Crystal; Space group; Method; Mixing energy relative to Ni₂ZnSn₄ and Ni₂ZnPb₄ in the R3̄m structure [meV/atom]
monoclinic Ni₂ZnSn₂Pb₂; Cm; MACE-MPA-0 (machine-learned potential); 18.98